First-principles data

formula & symmetry & case & theory & remark & formation energy E$_f$ [eV] \\
\hline
Au3 Ba2 Ge1 & No. 25 & neutral Vac$_\text{Au}$ (next to 1 Au and 2 Ge), 24-atom cell, from the pure elements & r2SCAN+D3(BJ) & - & 1.30 \\
Nb2 Ni3 Si1 & No. 166 & neutral Si$_\text{Ni}$, 24-atom cell, from the pure elements & AM05 & doubtful: it includes the strain energy of another functional's geometry & -1.45 \\
Hf1 P2 Sb2 Zr3 & No. 156 & neutral Vac$_\text{Hf}$, 32-atom cell, from the pure elements & PBEsol & - & 3.59 \\
Ag1 Ca2 P3 Zn2 & No. 194 & neutral Vac$_\text{Ag}$, 48-atom cell, from the pure elements & r2SCAN & - & 0.01 \\
LiCNS & Pnma & neutral Li vacancy, 32-atom cell, from the pure elements & HSE06 & doubtful: it includes the strain energy of another functional's geometry & 4.04 \\
La8Ru3Pt2 & P-1 & neutral Pt-on-La antisite (site 2 of 4), 26-atom cell, from the pure elements & r2SCAN+SOC & doubtful: it includes the strain energy of another functional's geometry & 0.65 \\
Ca1 La2 Zn1 & No. 123 & neutral N$_\text{i}$, 32-atom cell, from the pure elements & PBEsol & - & -2.69 \\
BaIrRhSi2 & I-4m2 & neutral Ir-on-Si antisite, 25-atom cell, from the pure elements & PET-OMat-S (machine-learned potential) & - & 2.26 \\